{"formula": "Ge3Si3N8", "sg": "Pm", "case": "-3% uniaxial strain along [001]", "xc": "PBEsol", "remark": "doubtful", "strain energy per atom [meV/atom]": 7.817}